First-principles data

r2SCAN predicts that Si-site Al at the Si-core 30° partial (Shockley type, basal plane) in SiC in P6_3mc (4H polytype, Burgers vector 1/3⟨1-100⟩, line along ⟨11-20⟩, glide plane (0001), core structure: glide set, with its core atoms paired along the line, one defect per 12.3 Å of line) (remark: this method missed its lab check in Si) has a binding energy to the dislocation (positive if they attract, charge -1) of 0.35 eV.